Computed values

* clean (110) surface of molybdenum, band of the Ga-C stretch of CH3 bonded to Ga (one mode per cell) at the reacting site after the step GaMe3 → GaMe2* + Me*, computational cell 1.1 nm² in area: r2SCAN+rVV10 (remark: such values missed their lab check in r2SCAN+rVV10; the product may have lower forms) ω<sub>harm</sub> 549 cm⁻¹, harmonic frequency of the deuterated isotopologue (D replacing H) 505 cm⁻¹
* a single Ag adatom on bare wurtzite ZnO(10-10): r2SCAN+rVV10 (remark: this method missed its lab check on barriers; the program warned about an electronic state) lowest-barrier direction's hop activation energy 0.060 eV
* fourth intermediate in the aqueous cleavage of the Si-N bond of Si(NH2)2(OH)-N(SiH3)2 (a cluster model of silicon nitride) by F⁻ with NH4⁺, 3 further explicit waters, etchant at 1 mol/L, its parts already together, associative path; at this point: adduct: B3LYP-D4/C-PCM d(Si–N) for the bond to the leaving group 2.076 Å, Si–F distance to the incoming group 1.731 Å, bond angle between the newly attached and departing groups 88 deg
* Al<sub>7</sub>BN<sub>8</sub> (Cm), Ru<sub>i</sub> defect, ordered alloy: hybrid DFT (HSE06) d<sub>NN</sub>(Ru–N) at q = +3 1.99 Å, d<sub>NN</sub>(Ru–N) at q = +2 2.10 Å, d<sub>NN</sub>(Ru–B) at q = 0 1.81 Å, d<sub>NN</sub>(Ru–B) at q = -1 1.83 Å, d<sub>NN</sub>(Ru–B) at q = -2 1.86 Å